r²SCAN+rVV10 on rev-vdW-DF2 geometries gives an ordered monolayer of C6H6O (R-OH → RO* + ½ H2, R = phenyl) on (111) face of bare iridium (3.93 molecules per nm², 2 per cell) (remark: not checked against measurements; a thicker slab probably binds a little more strongly; a ring has leant over, and binds through its carbons) a reaction energy per molecule relative to the uncoated surface and gas-phase molecules (negative = favorable) of -1.13 eV.